According to SevenNet-0 (machine-learned potential), Y₂SiS(101) surface [I4₁/amd] (d_slab = 10.1 Å) has a surface formation energy of 1.14 J m-2.